DFT results

Within r2SCAN meta-GGA, scheelite-type scandium vanadate (+0.75% (001) biaxial strain) is found to have a lattice parameter a of 4.888 Å, a length of lattice vector c of 10.55 Å, a ρ of 4.215 g/cm^3, an average distance from each atom to its closest neighbor of 1.810 Å, a shortest V–neighbor distance in the first coordination shell of 1.730 Å and a longest V–neighbour distance in the first coordination sphere of 1.730 Å. Experiment gives unstrained ScVO4 (I41/amd) a density of 3.6 g/cm³.

Within r2SCAN meta-GGA, tetragonal Pd₂Ni₄ZnCd₅ (I4/mmm, tetragonal) is found to have a lattice parameter a of 4.197 Å, a length of lattice vector c of 20.32 Å, a ρ of 9.977 g/cm^3, an average distance from each atom to its closest neighbor of 2.657 Å, a shortest Cd–neighbor distance in the first coordination shell of 2.571 Å and a longest Cd–neighbour distance in the first coordination sphere of 3.203 Å.

orthorhombic ordered AlP₀.₈As₀.₂ (Imm2, orthorhombic) was studied in r2SCAN meta-GGA, where its lattice parameter a equals 3.899 Å, its b-axis lattice constant equals 19.49 Å, its length of lattice vector c equals 5.509 Å, its ρ equals 2.647 g/cm^3 and its average distance from each atom to its closest neighbor equals 2.377 Å.

orthorhombic GaCl (gallium monochloride) (Cmcm, orthorhombic) (under uniaxial strain of +1.6% in the [001] direction) was studied in rVV10, where its lattice parameter a equals 3.819 Å, its length of lattice vector c equals 4.860 Å, its ρ equals 3.398 g/cm^3, its average distance from each atom to its closest neighbor equals 2.470 Å, its shortest Cl–neighbor distance in the first coordination shell equals 2.470 Å and its longest Cl–neighbour distance in the first coordination sphere equals 2.470 Å.